DFT results

Crystal & Symmetry & System & Theory & Remark & Result \\
\hline
NiSn & #194 & - & HSE06 & - & softest optical mode frequency at q = 0 (negative if unstable) 134.3 cm-1 \\
ordered Ge$_{2.5}$Si$_{0.5}$N$_{4}$ & #166 & - & r2SCAN & - & lattice constant a 5.755 Å; length of lattice vector c 14.07 Å; density ρ 6.211 g cm⁻³; mean nearest-neighbour (NN) spacing 1.904 Å \\
PbLaS2F & P4/nmm & - & PET-MAD-S 1.6 (machine-learned potential) & doubtful: the cell is unstable against strain in DFT & elastic stiffness coefficient c$_{44}$ 0.81 GPa; Hill-averaged Poisson ratio 0.410 \\
ZnAt2 & P-3m1 & - & BEEF-vdW & - & formation energy per atom -0.6 eV/atom \\
CGe$_{5}$Si$_{2}$ & #35 & P = 12 GPa & PET-OMat-S (machine-learned potential) & without LO-TO splitting & maximum zone-center phonon frequency (no LO-TO splitting) 669 cm-1 \\
Cu$_{4}$Ti$_{3}$ & #139 & biaxially strained by -2% in the (001) plane & r2SCAN & without LO-TO splitting & maximum zone-center phonon frequency (no LO-TO splitting) 328 cm-1 \\
ordered La$_{3}$N$_{2}$Se$_{0.5}$S$_{0.5}$ & #12 & - & HISS & - & average DOS within approximately ±0.4 eV of the Fermi level 0.191 states/eV per atom \\
HfMo$_{2}$Ta & #123 & - & PBEsol & - & calculated bandgap 0.0 eV \\